Formula	Symmetry	Method	Remark	Result
YCaLiBr6	P-31c	r2SCAN+rVV10 shifted to the HSE06 gap	-	onset of direct absorption at 1 per μm 5.48 eV; calculated onset above band gap 0.27 eV; onset of direct absorption at 10 per μm 5.56 eV; direct absorption at 589 nm 0.00 per μm; efficiency of an ideal solar cell 0.5 μm thick by direct absorption 0.0 %
NpAg2Rb2Te4	C2/m	r2SCAN+rVV10	-	mean electron effective mass 3.70 m_e
TlCs2SbCl6	Fm-3m	r2SCAN+SOC	-	valence spin splitting 0.00 meV; valence spin splitting coefficient α 0.00 eV Å; conduction split off energy 0.86 eV; conduction spin splitting 0.00 meV; conduction spin splitting coefficient α 0.00 eV Å
Zr4GaSn	P4/mcc	r²SCAN	-	formation energy -0.51 eV/atom
ordered MgTe0.25Se0.75	R3m	HSE	-	calculated band gap 2.46 eV
LaMg5Rh2	Immm	r²SCAN	-	colour CIELAB (L*) 82; colour CIELAB (a*) 2; colour CIELAB (b*) 6; colour CIELAB (C*) 6
Ni2PdB	Cmcm	r²SCAN	-	width of hyperbolic range 0.00 eV; mean interband ε2 from 800 to 2500 nm 49
YPmCl3	C2/m	r2SCAN+rVV10 shifted to the HSE06 gap	4f levels left out	calculated onset above band gap 0.13 eV; onset of direct absorption at 10 per μm 1.43 eV; direct absorption at 589 nm 35 per μm; efficiency of an ideal solar cell 0.5 μm thick by direct absorption 28.6 %